DFT results

| formula | symmetry | system | functional | result |
|---|---|---|---|---|
| tetragonal Hf₂Sb₂H | P4̄m2, No. 115 | - | r2SCAN meta-GGA | bulk elastic modulus 60 GPa |
| hexagonal V₁₂Al₃C₈ | P6₃/mcm, No. 193 | neutral missing aluminum atom (Va_Al), Al-rich | r2SCAN meta-GGA | formation enthalpy 2.91 eV |